rev-vdW-DF2 gives gaseous InC6H13O3 in the saturated vapor over solid In2(C4H7O3)2(Me)4 (C4H7O3 has SMILES COC(=O)C(C)[O-]) (molecular crystal, space group P1, 1 formula unit per primitive cell) (remark: this method missed its lab check on differences between like compounds; melting and decomposition are ignored; this method overstates metal-organics' vapor pressures, on average over tenfold; a very soft mode may overstate the entropy and pressure; this functional's sublimation energies depend on the pseudopotentials) an equilibrium mole fraction at the temperature corresponding to a vapor pressure of 1 mmHg of 2.5e-05. r²SCAN-D4//rev-vdW-DF2 gives gaseous Al2(C5H10N)2(Me)4 in the saturated vapor over solid Al2(C5H10N)2(Me)4 (C5H10N has SMILES [NH-]C1CCCC1) (molecular crystal, space group P41212, 4 formula units per primitive cell) (remark: the same calculation in rev-vdW-DF2 missed its lab check on differences between like compounds; melting and decomposition are ignored; this method overstates metal-organics' vapor pressures, on average over tenfold) an equilibrium mole fraction at the temperature corresponding to a vapor pressure of 1 mmHg of 1. r²SCAN-D4//rev-vdW-DF2 predicts that gaseous Ga2(C7H17N2O)2(Me)4 in the saturated vapor over solid Ga2(C7H17N2O)2(Me)4 (C7H17N2O has SMILES CN(C)CC([O-])CN(C)C) (molecular crystal, sp. gr. P-1, primitive cell with 1 formula unit, packing borrowed from the In analogue (hypothetical), fully ordered model of a disordered crystal) (remark: the same calculation in rev-vdW-DF2 missed its lab check on differences between like compounds; melting and decomposition are ignored; this method overstates metal-organics' vapor pressures, on average over tenfold) has an equilibrium mole fraction at the temperature corresponding to a vapor pressure of 1 mmHg of 0.017. PBE0-D4//rev-vdW-DF2 predicts that gaseous InC7H17O2 in the saturated vapor over solid In2(mmp)2(Me)4 (molecular crystal, SG P21/c, 2 f.u./primitive cell) (remark: the same calculation in rev-vdW-DF2 missed its lab check on differences between like compounds; melting and decomposition are ignored; this method overstates metal-organics' vapor pressures, on average over tenfold) has an equilibrium mole fraction at the temperature corresponding to a vapor pressure of 1 mmHg of 4.6e-07. PBE0-D4//rev-vdW-DF2 predicts that gaseous MoCl5 in the saturated vapor over solid Mo2Cl10 (molecular crystal, SG P21/c, 4 f.u./primitive cell) (remark: the same calculation in rev-vdW-DF2 missed its lab check on differences between like compounds; melting and decomposition are ignored; the crystal's vibrations may need more k-points; the crystal's electronic state is unsure) has an equilibrium mole fraction at the temperature corresponding to a vapor pressure of 1 mmHg of 1. r²SCAN-D4//rev-vdW-DF2 predicts that gaseous InC7H16N in the saturated vapor over solid In2(C5H10N)2(Me)4 (C5H10N has SMILES [NH-]C1CCCC1) (molecular crystal, space group P21, hypothetical packing copied from the Al analogue) (remark: the same calculation in rev-vdW-DF2 missed its lab check on differences between like compounds; melting and decomposition are ignored; this method overstates metal-organics' vapor pressures, on average over tenfold; the real compound may be bridged, and far less volatile) has an equilibrium mole fraction at the temperature corresponding to a vapor pressure of 1 mmHg of 5.3e-09. r²SCAN+rVV10//rev-vdW-DF2 gives gaseous AgC10H17N2 in the saturated vapor over solid Ag4(C10H17N2)4 (C10H17N2 has SMILES CC1(C)CC2CC(C)(C)[N-]C2=N1) (molecular crystal, space group Fddd, 2 formula units per primitive cell, an ordered model of a disordered crystal) (remark: the same calculation in rev-vdW-DF2 missed its lab check on differences between like compounds; melting and decomposition are ignored) an equilibrium mole fraction at the temperature corresponding to a vapor pressure of 1 mmHg of 4.3e-11.